Simulation summary

1. orthorhombic Al5 Ca2 Cu5(001) slab in #47, top layer Cu, then 2 Al: r²SCAN work function 4.41 eV
2. orthorhombic Eu2 N3 Si1(021) slab in #64, top layer EuSiN2, then Eu: r²SCAN work function 2.44 eV
3. NdOs4P12 in Im-3, (100) surface, ending in 4 P over 4 Os: r²SCAN work function 4.91 eV
4. MnCuSb in F-43m, (110) surface, ending in half a plane of MnCuSb over MnCuSb: r²SCAN work function 4.41 eV
5. rhombohedral O2 Sn1 V1(10-11) slab in #166, top layer Sn, then O: r²SCAN work function 3.74 eV
6. L21 Ru2TiGe(111) slab, top layer Ge, then Ru: r²SCAN work function 5.39 eV
7. hexagonal Cu4 Ge2 Zr3(10-10) slab in #189, top layer Zr, then Ge: r²SCAN work function 3.40 eV
8. 6H-BaFeO3(10-11) slab, top layer BaO, then Fe: r²SCAN work function 2.92 eV
9. orthorhombic Ge1 Si3 Y4(001) slab in #25, top layer Y, then Si and Ge: r²SCAN work function 2.33 eV
10. La21Mn8C12Sb7 in Fm-3m, (110) surface, ending in 2 Sb over 2 La and 4 La: r²SCAN work function 2.86 eV
11. Ta2B in I4/mcm, (110) surface, ending in 2 Ta over Ta: r²SCAN work function 4.37 eV
12. orthorhombic Ge1 Nd1 Si1(011) slab in #74, top layer Nd, then Si: r²SCAN work function 2.83 eV